{"compound": "Rh2Si", "space_group": "Pnma", "system": "structure type Co2Si, lattice parameters b < a < c, [010] tensile test under uniaxial stress conditions", "method": "r²SCAN", "remark": "past the first instability in r2SCAN", "energy relative to the unstrained structure at 12.5% tensile strain [meV/atom]": 107.4, "energy relative to the unstrained structure at 15% tensile strain [meV/atom]": 143.9, "energy relative to the unstrained structure at 17.5% tensile strain [meV/atom]": 182.6, "energy relative to the unstrained structure at 18.2% tensile strain [meV/atom]": 193.3, "energy relative to the unstrained structure at 18.8% tensile strain [meV/atom]": 202.3, "energy relative to the unstrained structure at 19.4% tensile strain [meV/atom]": 211.9}
{"compound": "GeTe", "space_group": "R3m", "system": "polar rhombohedral structure, in compression along [2-1-10], other stresses relaxed", "method": "r²SCAN", "elastic strain energy per atom under a compressive strain of 0.8% [meV/atom]": 0.3, "elastic strain energy per atom under a compressive strain of 2% [meV/atom]": 2.2, "elastic strain energy per atom under a compressive strain of 4% [meV/atom]": 8.7, "elastic strain energy per atom under a compressive strain of 6% [meV/atom]": 18.7, "elastic strain energy per atom under a compressive strain of 8% [meV/atom]": 32.5, "elastic strain energy per atom under a compressive strain of 10% [meV/atom]": 51.4}
{"compound": "InAs (indium arsenide)", "space_group": "F-43m", "system": "under uniaxial compression along [110], all other stress components relaxed", "method": "r²SCAN", "elastic strain energy per atom under a compressive strain of 12% [meV/atom]": 121.8}
{"compound": "TaSi2 (tantalum disilicide)", "space_group": "P6_222", "system": "C40, [0001](11-20) shear, all other σij = 0", "method": "r²SCAN", "strain energy at 19.2% shear strain [meV/atom]": 226.5, "strain energy at 20.2% shear strain [meV/atom]": 244.8, "strain energy at 20.6% shear strain [meV/atom]": 254.3, "strain energy at 21% shear strain [meV/atom]": 262.1, "strain energy at 21.4% shear strain [meV/atom]": 270.7, "strain energy at 21.9% shear strain [meV/atom]": 278.1}
{"compound": "ZnTe (zinc telluride)", "space_group": "F-43m", "system": "(111)[-1-12] shear loading, all other σij = 0", "method": "r²SCAN", "strain energy at 21% shear strain [meV/atom]": 90.7, "strain energy at 24.5% shear strain [meV/atom]": 124.7, "strain energy at 28% shear strain [meV/atom]": 163.1, "strain energy at 31.5% shear strain [meV/atom]": 203.9, "strain energy at 33.2% shear strain [meV/atom]": 224.8, "strain energy at 35% shear strain [meV/atom]": 244.2}
{"compound": "PtAl2", "space_group": "Fm-3m", "system": "fluorite-type structure, in tension along [221], other stresses relaxed", "method": "r²SCAN", "energy relative to the unstrained structure at 1% tensile strain [meV/atom]": 0.7, "energy relative to the unstrained structure at 2.5% tensile strain [meV/atom]": 4.3, "energy relative to the unstrained structure at 5% tensile strain [meV/atom]": 17.1, "energy relative to the unstrained structure at 7.5% tensile strain [meV/atom]": 37.6, "energy relative to the unstrained structure at 10% tensile strain [meV/atom]": 63.9}
{"compound": "TiN (titanium nitride)", "space_group": "Fm-3m", "system": "ordered substitutional alloy with Mo occupying 1/8 of the Ti sites, neutral Ti7MoN8 cell of symmetry Fm-3m, in tension along [100], other stresses relaxed", "method": "r²SCAN", "energy relative to the unstrained structure at 15% tensile strain [meV/atom]": 213.5, "energy relative to the unstrained structure at 17.5% tensile strain [meV/atom]": 261.5}
{"compound": "LiTaO3 (lithium tantalate)", "space_group": "R3c", "system": "LiNbO3 structure, (11-20) biaxial tension, equal in-plane strains, zero out-of-plane normal stress", "method": "r²SCAN", "remark": "past the first instability in r2SCAN", "strain energy at 8% biaxial strain [meV/atom]": 97.1, "strain energy at 10% biaxial strain [meV/atom]": 138.5, "strain energy at 12% biaxial strain [meV/atom]": 182.7, "strain energy at 14% biaxial strain [meV/atom]": 229.0, "strain energy at 15.2% biaxial strain [meV/atom]": 257.8, "strain energy at 16% biaxial strain [meV/atom]": 276.4}